Calculated properties

| compound | space group | system | method | remark | DOS within ~0.2 eV of E_F [states/eV per atom] |
|---|---|---|---|---|---|
| tetragonal Ba2NbSnO6 | P4/mmm | 5 GPa | DFT-PBE | doubtful | 0.241 |
| orthorhombic PdNiSi2 | Pmn21 | +1% uniaxial deformation along [001] | DFT-r2SCAN | doubtful: the average over energy may be far from the value at the Fermi level itself, and can even change the other way | 0.281 |